Task: estimate the MACE-MPA-0 (machine-learned potential) result for the (110) face of intermetallic Ti3AuAl2 (P4/mmm) (4.0 Å slab).
Answer: surface energy σ 1.52 J/m^2

Task: estimate the HSE06 result for the (001) surface of Rh8Ni (I4/mmm) (7.5 Å film).
Answer: calculated band-gap energy 0.00 eV

Q: What does v2-sregTM give for As_Sn (site 2 of 4) in intermetallic Au5GaSn4 (P1) (sublattice concentration 1/12)?
A: The DOS near E_F (about ±0.4 eV) is 0.399 states/eV per atom.

Task: estimate the PBEsol result for the (101) face of Y2SiSe (I4_1/amd) (10.3 Å slab).
Answer: surface energy σ 1.03 J/m^2

Q: What does rVV10 give for V_S^0 in BSF (Amm2) (24-atom supercell, elemental reference states) (remark: doubtful: the cell, or its vacuum, may be too small for this result)?
A: The defect formation enthalpy ΔH_f is 3.84 eV.

Q: What does HISS give for Cu_Ni^0 (site 3 of 3) in yttrium nickel copper phosphide Y2Ni4CuP3 (P-4m2) (supercell of 40 atoms)?
A: The DOS near E_F (about ±0.4 eV) is 0.287 states/eV per atom.

Q: What does HSE06 give for Bi_Si in KLaSiSe4 (P2_1) (sublattice concentration 1/4)?
A: The substitution energy E_sub is 2.64 eV.

Q: What does r²SCAN+D3(BJ) give for Cd_In in scandium indium oxide Sc3InO2 (Pmmn) (sublattice concentration 1/4)?
A: The DOS near E_F (about ±0.4 eV) is 0.289 states/eV per atom.

Task: estimate the HSEsol result for the (100) face of intermetallic CaZnGa3 (I4mm) (6.2 Å slab).
Answer: vacuum work function 4.05 eV

Task: estimate the optPBE-vdW result for the titanium aluminum carbide Ti2AlC (R-3m).
Answer: DOS near E_F (about ±0.4 eV) 0.451 states/eV per atom

Task: estimate the HSE06 result for the (110) surface of KAgC2 (P4/mmm) (9.0 Å film).
Answer: calculated band-gap energy 3.50 eV

Q: What does PBEsol give for a (11-20) film of Ba3Au (about 14 Å thick, with Pd for the outermost Au)?
A: The mean nearest-neighbor separation is 3.383 Å, the thickness between the outermost atoms is 11.48 Å and the separation between a replacement atom and the closest atom in the rest of the thin film is 2.950 Å.